First-principles data

r²SCAN gives Al segregant at the N-terminated Cu(111)/WC-type TaN(0001) coincidence interface (1 solute per 0.66 nm², 4:3 surface unit cell match, twist angle 30°, TaN strain -0.6% and -0.6%) (remark: this method missed its lab check; an idealized interface, with no sites tried inside the TaN; the fracture surfaces are metastable) a Δ(2γ_int) per solute atom in the Rice-Wang model, solute on the TaN fracture surface (negative = embrittling) of -0.54 eV and a change in work of separation per unit area, solute on the TaN fracture surface of -0.13 J m-2.

r²SCAN gives an O atom (bonded to 2 In and 1 Ga; 3.92 Å from the defect) at an O vacancy holding one H (charge +1; as H on metal; the missing O was bonded to 2 In, 1 Ga and 1 Zn; nearest metals In at 2.0 Å, Zn at 2.2 Å, In at 2.8 Å, Ga at 3.3 Å and Ga at 3.5 Å) in amorphous InGaZnO4 (cooled at 270 K/ps) (remark: such values missed their lab check; a learned potential made the glass; includes a lasting rearrangement of the glass) a C_Q(¹⁷O) of 4.28 MHz and an EFG tensor asymmetry of 0.58.

HSE06 on r2SCAN+rVV10 geometries gives a free-standing (100) slab of monoclinic (P21/c) ZrO₂ with 6 cation layers (double-sided HCl adsorption, 1 per side per 28 Å² cell) (remark: not checked against measurements; sensitive to the arrangement of H) an abs. face-to-face vacuum-level offset of 0.00 eV and a Δ(E_vac − E_VBM) relative to the bare film (bulk VBM, mean of the two faces) of 0.95 eV.

RPBE + harmonic transition-state theory on rescaled r2SCAN geometries and vibrations predicts that Cl interstitial migration in AlCo (space group Pm-3m, No. 221) (in 1 bar HCl + 1 bar H₂, dilute limit assumed, compound phases excluded) (remark: not checked against measurements; run without spin, though r2SCAN would give the crystal moments; the small cell strains the interstitial, raising its energy; the small cell strains the saddle, raising its energy) has a log10 permeability in atoms/(m·s) at 100 °C of -94.0, a log10 permeability in atoms/(m·s) at 400 °C of -44.4 and a log10 permeability in atoms/(m·s) at 800 °C of -21.4.